Simulation summary

N12 predicts that In3Ga2B2Bi7 (R3m) has a D(E) averaged from about 0.4 eV below to about 0.4 eV above E_F of 0.222 states/eV per atom.
PBEsol predicts that SrZn2InSi (C2) has a D(E) averaged from about 0.4 eV below to about 0.4 eV above E_F of 0.235 states/eV per atom and a maximum phonon frequency at Γ (simulation cell) of 325.4 cm-1.
LDA predicts that Fe3Ni3Ga2 (Fmmm) has a D(E) averaged from about 0.4 eV below to about 0.4 eV above E_F of 1.036 states/eV per atom, a spin polarisation in the vicinity of the Fermi level of -59.04 % and a maximum local spin moment of 2.473 μB.
r2SCAN predicts that In2Al4N5P (P3m1) (on the lattice of Ga2Al4N5P) has a D(E) averaged from about 0.4 eV below to about 0.4 eV above E_F of 0.046 states/eV per atom.
LDA predicts that CsCl-type NiIn has a D(E) averaged from about 0.4 eV below to about 0.4 eV above E_F of 0.456 states/eV per atom.
r2SCAN+D3(BJ)-ATM predicts that BaAuO2 (C2/m) has a D(E) averaged from about 0.4 eV below to about 0.4 eV above E_F of 1.109 states/eV per atom.
LDA gives TiSn3Te8 (P2/m) a D(E) averaged from about 0.4 eV below to about 0.4 eV above E_F of 0.648 states/eV per atom.
PBEsol predicts that NbW4TiC6 (P-6m2) has a D(E) averaged from about 0.4 eV below to about 0.4 eV above E_F of 0.425 states/eV per atom, a spin polarisation in the vicinity of the Fermi level of 8.13 %, a modulus of rigidity (Hill average) of 199.4 GPa, an E_Hill of 502.4 GPa, an elastic modulus C11 of 614.3 GPa and an elastic modulus C12 of 215.7 GPa.
PBEsol predicts that CaPdAu4 (Amm2) has a D(E) averaged from about 0.4 eV below to about 0.4 eV above E_F of 0.283 states/eV per atom and a maximum phonon frequency at Γ (simulation cell) of 209.8 cm-1.
LDA predicts that Ag2Cu2BiSb (P-4m2) has a D(E) averaged from about 0.4 eV below to about 0.4 eV above E_F of 0.348 states/eV per atom and a maximum phonon frequency at Γ (simulation cell) of 204.9 cm-1.
SOGGA11 gives Ni2Pt (P-3m1) a D(E) averaged from about 0.4 eV below to about 0.4 eV above E_F of 1.601 states/eV per atom, a spin polarisation in the vicinity of the Fermi level of -60.97 % and a maximum local spin moment of 0.763 μB.
HSE06 gives Mg4ZnCd3In4 (P-43m) a D(E) averaged from about 0.4 eV below to about 0.4 eV above E_F of 0.331 states/eV per atom.
SOGGA predicts that Hf2Zr8CuAu (I4/mmm) has a D(E) averaged from about 0.4 eV below to about 0.4 eV above E_F of 1.075 states/eV per atom and a ΔH_mix relative to HfZr4Cu (P4/mmm) and HfZr4Au (P4/mmm) of 4.715 meV per atom.
PBEsol gives CrPdFe2Ni2 (Imm2) (remark: not the ground state; doubtful: two programs disagree under PBEsol) a D(E) averaged from about 0.4 eV below to about 0.4 eV above E_F of 1.097 states/eV per atom, a spin polarisation in the vicinity of the Fermi level of -45.01 %, a maximum local spin moment of 2.730 μB and a ΔH_mix relative to CrPdNi4 (F-43m) and CrPdFe4 (F-43m) of 1.491 meV per atom.
HSE12s predicts that Pd3Hf (Pm-3m) (remark: doubtful: the average over energy may be far from the value at the Fermi level itself, and can even change the other way) has a D(E) averaged from about 0.4 eV below to about 0.4 eV above E_F of 0.305 states/eV per atom.
PBEsol predicts that AlB2P3 (P3m1) (at 10 GPa) has a D(E) averaged from about 0.4 eV below to about 0.4 eV above E_F of 0.179 states/eV per atom.